Calculated properties

According to LAK on r2SCAN geometries, an O atom (bonded to 3 In; to 3 In and 1 Zn without the defect; 3.10 Å from the defect) at an O vacancy holding one H (charge -1; as H on metal; the missing O was bonded to 1 In and 2 Zn; nearest metals Zn at 1.2 Å, In at 1.9 Å, Zn at 2.1 Å, Ga at 3.1 Å and Zn at 3.7 Å) in low-density a-InGaZnO$_4$ (ρ = 5.53 g/cm³) (remark: such values missed their lab check; a learned potential made the glass; metals trap two of the electrons, and in HSE06 such forms are almost never as stable as charge +1; includes a lasting rearrangement of the glass; the sign means little, as η is near 1) has a ¹⁷O quadrupolar coupling constant C_Q of 4.08 MHz.